First-principles data

Calculations on the (011) surface of Ag2TeO3 in P21/c with r2SCAN meta-GGA yield a specific surface energy of 0.3 J m⁻².

Calculations on the (210) surface of SnS2 (tin(IV) sulfide) in Fd-3m with r2SCAN meta-GGA yield a specific surface energy of 0.4 J m⁻².

With r2SCAN meta-GGA, we obtain for the (100) surface of Cu6Fe2S12Sn3Zn in I-4 a specific surface energy of 1.0 J m⁻².

Calculations on the (0001) surface of Sc3Cu2Ga in P-3m1 with r2SCAN meta-GGA yield a specific surface energy of 1.5 J m⁻².

With r2SCAN+rVV10, we obtain for the (110) surface of Ga2Se2Te in I4_1md (remark: may be polar) a specific surface energy of 0.7 J m⁻².

With r2SCAN+rVV10, we obtain for the (010) surface of BiSc3Te2 in Immm a specific surface energy of 0.6 J m⁻².

Calculations on the (331) surface of Ga16Hf6Rh7 in Fm-3m with r2SCAN meta-GGA yield a specific surface energy of 1.6 J m⁻².

Calculations on the (111) surface of Ca4S3 in I-43d with r2SCAN+rVV10 (remark: perhaps lowered by a distortion) yield a specific surface energy of 0.5 J m⁻².

With r2SCAN+U, we obtain for the (011) surface of CrNb(P2O7)2 in P1 (remark: may be polar) a specific surface energy of 1.2 J m⁻².

With r2SCAN meta-GGA, we obtain for the (112) surface of AgZnInTe3 in Cm a specific surface energy of 0.3 J m⁻².

Calculations on the (10-17) surface of Ta2Fe3Ge in R-3m with r2SCAN meta-GGA yield a specific surface energy of 2.7 J m⁻².

Calculations on the (10-10) surface of Al5C3N in P63/mmc with r2SCAN meta-GGA yield a specific surface energy of 1.8 J m⁻².